Calculated properties

PtNi4Cu4(100) slab (I4/mmm, #139), 3.8 Å slab / EAM (force field) / surface energy 2.08 J/m²
ordered Sr0.5Ca0.5AuSn(11-20) slab (P-3m1, #164), 4.8 Å slab / HSE12s / density of states within about 0.2 eV of the Fermi level 0.321 states/eV per atom
MgCoZn12(110) slab (C2/m, #12), 11.7 Å slab / HSE06 (remark: doubtful: it includes the strain energy of another functional's geometry) / surface energy 1.07 J/m²
manganese aluminum, thin (100)-oriented layer, ~8 Å thick, indexed on the ordered crystal's axes / HSE06 / computed band gap 0.00 eV